Calculated properties

Q: What does r2SCAN+U give for FeInHf2O6 (Ibca, orthorhombic)?
A: The calculated density is 7.93 g/cm³, the ΔE vs. competing phases is 223 meV/atom and the electronic density of states at the Fermi level N(E_F) is 0.07 per eV per atom.

Task: estimate the r2SCAN meta-GGA result for Ge2ON2 (P-1, triclinic).
Answer: calculated density 6.18 g/cm³, ΔE vs. competing phases 162 meV/atom and E_coh per atom 4.53 eV per atom

Task: estimate the r2SCAN+rVV10 result for Cu2Ge2MoTe5 (P1).
Answer: calculated density 6.42 g/cm³, ΔE vs. competing phases 38 meV/atom, E_coh per atom 3.61 eV per atom and electronic density of states at the Fermi level N(E_F) 0.13 per eV per atom

Task: estimate the r2SCAN meta-GGA result for MgTaO3 (P21/c, monoclinic).
Answer: calculated density 7.65 g/cm³, ΔE vs. competing phases 36 meV/atom and E_coh per atom 6.59 eV per atom